Simulation summary

Compound & Case & Method & Remark & NQCC C_Q for ¹⁷O [MHz] & EFG tensor asymmetry \\
\hline
InGaZnO$_{4}$ in a low-density amorphous state at 4.75 g/cm³ & O atom (bonded to 1 In, 1 Ga and 1 Zn; 2.50 Å from the defect) at interstitial H (charge +1; as a hydroxyl; nearest metals Zn at 2.4 Å, In at 2.5 Å, Zn at 2.8 Å, Zn at 2.9 Å and Ga at 3.2 Å) & DFT (r2SCAN) & such values missed their lab check; a learned potential made the glass; includes a lasting rearrangement of the glass & 4.58 & 0.57 \\